{"compound": "ZrIr2Fe", "space_group": "P4/mmm", "method": "LDA+SOC", "density of states within about 0.4 eV of the Fermi energy [states/eV per atom]": 1.092, "maximum spin magnetic moment on a single atom [μ_B]": 1.592, "maximum on-site orbital magnetic moment (absolute value) [μ_B]": 0.120}
{"compound": "MgTa2O5", "space_group": "Cmcm", "method": "DFT-LDA", "density of states within about 0.4 eV of the Fermi energy [states/eV per atom]": 0.142}
{"compound": "MnSi4", "space_group": "I4/mmm", "method": "DFT (PBEsol)", "density of states within about 0.4 eV of the Fermi energy [states/eV per atom]": 0.508, "spin polarisation near the Fermi level [%]": -10.64, "frequency of the highest optical mode at Γ in the computed cell [1/cm]": 447.1, "maximum spin magnetic moment on a single atom [μ_B]": 0.338}
{"compound": "La3SbBiAs", "space_group": "C2/c", "system": "at 1.5 GPa", "method": "DFT (PBEsol)", "density of states within about 0.4 eV of the Fermi energy [states/eV per atom]": 0.224}